Compound & Space group & Method & Result \\
\hline
HfGaInS$_{5}$ & P$\bar{3}$m1, no. 164 & r2SCAN+rVV10 & mass per unit volume 4.86 g/cm^3; energy relative to competing phases 28 meV/atom; cohesion energy 4.62 eV atom⁻¹ \\
Pt$_{2}$BaSb$_{2}$ & P4/nmm, no. 129 & r2SCAN+rVV10 & mass per unit volume 10.68 g/cm^3; cohesion energy 4.90 eV atom⁻¹; N(E$_{F}$) 0.54 per eV per atom \\